According to r²SCAN on HSE06 geometries, a vacancy–hydrogen defect pair (V_{Sr}–Hᵢ) in antiferrodistortive O₃SrTi (charge 0, spin 1/2, about C1 symmetry, nucleus: Ti with 6 O at 1.84 to 2.10 Å, 2.06 Å from the atom with the most spin) (remark: this charge is never the stable one; some of the distortion may be the host's own) has a quadrupole coupling eQVzz/h of ⁴⁷Ti of -11.2 MHz and a net spin on the atom (in its Voronoi cell) of -0.028 electrons.
According to DD-PBE0 on HSE06 geometries, an iron substitutional on titanium in anatase O₂Ti (charge -1, spin 5/2, about D2d symmetry, nucleus: Ti with 6 O at 1.90 to 2.00 Å, 3.03 Å from the atom with the most spin, mean of 4 alike) (remark: not checked against measurements) has a quadrupole coupling eQVzz/h of ⁴⁷Ti of -4.16 MHz.
At the r²SCAN on HSE06 geometries level, a titanium interstitial defect in wurtzite GaN (charge +3, spin 1/2, about Cs symmetry, nucleus: Ti with 6 N at 1.83 to 2.68 Å and 5 Ga at 2.46 to 2.58 Å, part of the defect and with the most spin) (remark: not checked against measurements) shows a quadrupole coupling eQVzz/h of ⁴⁷Ti of 20.4 MHz.